Relaxed structures from a DFT study of the reaction P2(g) → P2* (adsorption of a growth species) on clean AlAs(110)

They can include metastable forms, forms that only their symmetry keeps from distorting, and reference structures, such as a clean host or a free molecule. Many lattices were held, and may come from another functional. Learned potentials proposed many of the starting structures, and made any amorphous part.

A slab (30 Al, 30 As, 12 H and 2 P atoms), relaxed in r2SCAN+rVV10 with the first 24 atoms held:
74
Lattice="12.0183 0 0 0 11.331 0 0 0 25" pbc="T T F"
H 0 0.912 6
H 4.006 0.912 6
H 8.012 0.912 6
H 2.003 3.366 6.041
H 6.009 3.366 6.041
H 10.015 3.366 6.041
H 0 6.578 6
H 4.006 6.578 6
H 8.012 6.578 6
H 2.003 9.031 6.041
H 6.009 9.031 6.041
H 10.015 9.031 6.041
Al 0 0 7.29
Al 4.006 0 7.29
Al 8.012 0 7.29
As 2.003 4.249 7.29
As 6.009 4.249 7.29
As 10.015 4.249 7.29
Al 0 5.665 7.29
Al 4.006 5.665 7.29
Al 8.012 5.665 7.29
As 2.003 9.915 7.29
As 6.009 9.915 7.29
As 10.015 9.915 7.29
Al 2.001 2.749 9.248
As 4.009 1.342 9.325
As 8.011 1.345 9.319
As 12.016 1.338 9.317
Al 6.012 2.76 9.268
Al 10.016 2.756 9.264
As 4.011 7.016 9.312
As 8.009 7.009 9.318
As 12.015 7.018 9.31
Al 2.005 8.427 9.266
Al 6.012 8.431 9.268
Al 10.008 8.428 9.269
As 2.006 4.178 11.254
As 6.018 4.155 11.307
As 10.01 4.158 11.294
Al 4.022 5.584 11.277
Al 8.017 5.599 11.302
Al 12.005 5.59 11.277
As 2.001 9.816 11.294
As 6.012 9.817 11.302
As 10.002 9.818 11.297
Al 4.007 11.24 11.299
Al 12.007 11.232 11.288
Al 8.01 11.256 11.299
Al 1.974 2.692 13.216
As 4.006 1.331 13.323
As 11.996 1.321 13.265
As 8.01 1.356 13.31
As 4.004 7.031 13.273
As 8.035 7.041 13.307
As 12.004 7.054 13.267
Al 6.002 2.766 13.37
Al 10.024 2.767 13.353
Al 1.999 8.473 13.386
Al 6.023 8.455 13.386
Al 10.025 8.522 13.422
Al 4.108 5.218 14.838
Al 7.997 5.187 14.845
Al 11.847 5.238 14.814
Al 4.003 10.794 14.886
Al 8.058 10.836 14.883
Al 0.076 11.153 15.196
As 1.954 4.117 15.253
As 6.019 3.975 15.537
As 9.967 3.965 15.529
As 2.012 9.632 15.51
As 6.039 9.669 15.514
As 10.083 9.743 15.535
P 0.699 1.046 17.183
P 1.779 2.71 17.275

A slab (30 Al, 30 As, 12 H and 2 P atoms), relaxed in r2SCAN+rVV10 with the first 24 atoms held:
74
Lattice="12.0183 0 0 0 11.331 0 0 0 25" pbc="T T F"
H 0 0.912 6
H 4.006 0.912 6
H 8.012 0.912 6
H 2.003 3.366 6.041
H 6.009 3.366 6.041
H 10.015 3.366 6.041
H 0 6.578 6
H 4.006 6.578 6
H 8.012 6.578 6
H 2.003 9.031 6.041
H 6.009 9.031 6.041
H 10.015 9.031 6.041
Al 0 0 7.29
Al 4.006 0 7.29
Al 8.012 0 7.29
As 2.003 4.249 7.29
As 6.009 4.249 7.29
As 10.015 4.249 7.29
Al 0 5.665 7.29
Al 4.006 5.665 7.29
Al 8.012 5.665 7.29
As 2.003 9.915 7.29
As 6.009 9.915 7.29
As 10.015 9.915 7.29
As 4.007 1.348 9.313
As 8.014 1.346 9.316
As 12.016 1.346 9.315
Al 2.002 2.759 9.264
Al 6.012 2.76 9.264
Al 10.015 2.762 9.267
As 4.006 7.009 9.313
As 8.013 7.012 9.318
As 12.017 7.012 9.317
Al 2.005 8.423 9.263
Al 6.007 8.424 9.263
Al 10.015 8.427 9.267
As 2.002 4.16 11.286
As 6.01 4.161 11.286
As 10.015 4.156 11.299
Al -0.001 5.587 11.292
Al 4.006 5.583 11.285
Al 8.013 5.588 11.294
As 2.002 9.826 11.289
As 6.01 9.825 11.29
As 10.014 9.821 11.302
Al -0.001 11.253 11.289
Al 4.006 11.254 11.285
Al 8.012 11.254 11.29
As 0.01 1.369 13.29
As 4.007 1.371 13.282
As 8.002 1.369 13.291
As 0.005 7.022 13.301
As 4.005 6.996 13.27
As 8.006 7.022 13.303
Al 2.024 8.433 13.346
Al 5.987 8.432 13.348
Al 2.013 2.808 13.365
Al 5.999 2.809 13.366
Al 10.016 2.782 13.373
Al 10.015 8.439 13.373
Al 8.025 10.845 14.831
Al 12.006 10.846 14.831
Al 4.009 10.854 14.826
Al 0 5.166 14.851
Al 8.009 5.167 14.853
Al 4.003 5.408 15.127
As 2.002 4.006 15.508
As 6.005 4.007 15.509
As 10.014 4.001 15.507
As 2.006 9.681 15.479
As 6.009 9.679 15.482
As 10.016 9.669 15.509
P 3.017 6.828 17.102
P 4.958 6.819 17.124

A slab (30 Al, 30 As, 12 H and 2 P atoms), relaxed in r2SCAN+rVV10 with the first 24 atoms held:
74
Lattice="12.0183 0 0 0 11.331 0 0 0 25" pbc="T T F"
H 0 0.912 6
H 4.006 0.912 6
H 8.012 0.912 6
H 2.003 3.366 6.041
H 6.009 3.366 6.041
H 10.015 3.366 6.041
H 0 6.578 6
H 4.006 6.578 6
H 8.012 6.578 6
H 2.003 9.031 6.041
H 6.009 9.031 6.041
H 10.015 9.031 6.041
Al 0 0 7.29
Al 4.006 0 7.29
Al 8.012 0 7.29
As 2.003 4.249 7.29
As 6.009 4.249 7.29
As 10.015 4.249 7.29
Al 0 5.665 7.29
Al 4.006 5.665 7.29
Al 8.012 5.665 7.29
As 2.003 9.915 7.29
As 6.009 9.915 7.29
As 10.015 9.915 7.29
As 0.001 1.35 9.315
As 4.007 1.35 9.315
As 8.012 1.361 9.306
Al 2.005 2.765 9.271
Al 6.006 2.767 9.265
Al 10.017 2.764 9.265
As 0.002 7.011 9.313
As 4.003 6.996 9.331
As 8.009 7.004 9.316
Al 2.011 8.422 9.265
Al 6.005 8.418 9.261
Al 10.008 8.418 9.258
As 2.005 4.151 11.322
As 6.006 4.158 11.294
As 10.014 4.153 11.302
Al 4.015 5.592 11.335
Al 8.008 5.586 11.296
Al 12.015 5.58 11.281
As 2.005 9.825 11.29
As 6.027 9.835 11.272
As 9.991 9.827 11.271
Al 4.017 11.241 11.276
Al 12.004 11.225 11.265
Al 8.01 11.277 11.278
As 12.009 7.091 13.232
As 4.047 1.323 13.297
As 11.971 1.294 13.287
As 7.996 1.37 13.294
Al 1.988 2.609 13.278
As 8.009 7.023 13.296
As 4.045 7.058 13.295
Al 6.021 8.478 13.349
Al 9.987 8.472 13.348
Al 6.005 2.831 13.389
Al 10.007 2.778 13.375
Al 2.044 8.46 13.37
Al 11.874 5.271 14.768
Al 8.011 10.848 14.843
Al 7.98 5.173 14.86
Al 4.019 10.807 14.852
Al 12.012 10.788 14.85
As 2.018 4.241 15.104
Al 4.095 5.564 15.228
As 5.997 4.023 15.513
As 10.001 4.008 15.519
As 9.997 9.649 15.509
As 2.01 9.652 15.526
As 6.028 9.658 15.514
P 2.22 4.537 17.482
P 3.57 6.041 17.505

A slab (30 Al, 30 As, 12 H and 2 P atoms), relaxed in r2SCAN+rVV10 with the first 24 atoms held:
74
Lattice="12.0183 0 0 0 11.331 0 0 0 25" pbc="T T F"
H 0 0.912 6
H 4.006 0.912 6
H 8.012 0.912 6
H 2.003 3.366 6.041
H 6.009 3.366 6.041
H 10.015 3.366 6.041
H 0 6.578 6
H 4.006 6.578 6
H 8.012 6.578 6
H 2.003 9.031 6.041
H 6.009 9.031 6.041
H 10.015 9.031 6.041
Al 0 0 7.29
Al 4.006 0 7.29
Al 8.012 0 7.29
As 2.003 4.249 7.29
As 6.009 4.249 7.29
As 10.015 4.249 7.29
Al 0 5.665 7.29
Al 4.006 5.665 7.29
Al 8.012 5.665 7.29
As 2.003 9.915 7.29
As 6.009 9.915 7.29
As 10.015 9.915 7.29
Al 6.008 2.748 9.25
Al 6.012 8.417 9.245
As 0.004 1.34 9.322
As 3.999 1.348 9.315
As 8.022 1.354 9.315
Al 1.999 2.762 9.269
Al 10.028 2.763 9.275
As 0 7.002 9.329
As 3.999 7.015 9.313
As 8.017 7.006 9.311
Al 1.994 8.431 9.271
Al 10.017 8.427 9.269
As 6.011 9.87 11.232
As 2.012 4.123 11.319
As 10.037 4.129 11.322
As 6.008 4.16 11.255
Al 8.044 5.544 11.26
Al 0.014 5.569 11.308
Al 3.993 5.569 11.272
As 1.987 9.835 11.308
As 10.017 9.837 11.302
Al 3.988 11.257 11.289
Al 8.027 11.285 11.303
Al 12.006 11.288 11.328
As 8.03 6.984 13.2
Al 6.046 8.376 13.17
As 4.013 1.308 13.34
As 8.003 1.405 13.334
Al 5.958 2.813 13.311
As 0.02 7.012 13.301
As 4.027 6.99 13.254
Al 2.028 8.416 13.348
Al 10.019 8.417 13.342
As 11.986 1.403 13.353
Al 2.009 2.786 13.435
Al 9.983 2.898 13.499
Al 0.045 10.836 14.842
Al 8.159 10.834 14.809
Al 0.004 5.207 14.928
Al 3.994 10.742 14.857
Al 4.003 5.331 15.039
Al 7.911 5.634 15.234
As 6.132 9.586 15.325
As 6.117 3.914 15.502
As 2.021 4.019 15.547
As 2.012 9.595 15.528
As 10.086 9.618 15.509
As 9.945 4.204 15.595
P 6.878 7.425 16.69
P 5.442 5.92 16.844

A slab (30 Al, 30 As, 12 H and 2 P atoms), relaxed in r2SCAN+rVV10 with the first 24 atoms held:
74
Lattice="12.0183 0 0 0 11.331 0 0 0 25" pbc="T T F"
H 0 0.912 6
H 4.006 0.912 6
H 8.012 0.912 6
H 2.003 3.366 6.041
H 6.009 3.366 6.041
H 10.015 3.366 6.041
H 0 6.578 6
H 4.006 6.578 6
H 8.012 6.578 6
H 2.003 9.031 6.041
H 6.009 9.031 6.041
H 10.015 9.031 6.041
Al 0 0 7.29
Al 4.006 0 7.29
Al 8.012 0 7.29
As 2.003 4.249 7.29
As 6.009 4.249 7.29
As 10.015 4.249 7.29
Al 0 5.665 7.29
Al 4.006 5.665 7.29
Al 8.012 5.665 7.29
As 2.003 9.915 7.29
As 6.009 9.915 7.29
As 10.015 9.915 7.29
Al 2.005 2.747 9.248
Al 2.002 8.417 9.245
As 4.015 1.348 9.315
As 8.008 1.339 9.323
As 12.009 1.353 9.314
Al 6.014 2.763 9.271
Al 10.003 2.762 9.274
As 4.015 7.015 9.314
As 8.013 7.001 9.33
As 12.015 7.008 9.31
Al 6.019 8.431 9.271
Al 10.014 8.427 9.27
As 2.001 9.869 11.233
As 6.001 4.125 11.321
As 9.996 4.131 11.319
As 2.005 4.161 11.251
Al 11.989 5.547 11.259
Al 4.018 5.57 11.275
Al 8.001 5.568 11.309
As 6.026 9.833 11.308
As 10.013 9.836 11.303
Al 4.025 11.255 11.288
Al 8.024 11.288 11.331
Al 12.004 11.284 11.303
As 12.002 6.984 13.202
Al 1.966 8.377 13.175
As 4 1.31 13.336
As 0.013 1.407 13.329
Al 2.055 2.816 13.307
As 3.982 6.986 13.261
As 7.992 7.012 13.303
Al 5.982 8.414 13.35
Al 10.013 8.416 13.344
As 8.045 1.406 13.353
Al 6.004 2.789 13.437
Al 10.05 2.899 13.496
Al 7.971 10.838 14.841
Al 11.879 10.838 14.807
Al 8.009 5.207 14.929
Al 4.018 10.745 14.853
Al 4.005 5.326 15.048
Al 0.1 5.633 15.235
As 1.882 9.587 15.33
As 1.893 3.907 15.501
As 5.991 4.021 15.55
As 6.002 9.6 15.523
As 9.95 9.623 15.507
As 10.086 4.203 15.594
P 1.135 7.42 16.698
P 2.563 5.908 16.856
